Simulation summary

Task: estimate the r2SCAN-D4//ωB97X-D3(BJ) result for the gas-phase dissociative ionization e⁻ + GaMe(OAc) → Ga(OAc)⁺ + CH3 + 2 e⁻ (remark: not checked against measurements).
Answer: thermochemical threshold energy at 0 K 9.86 eV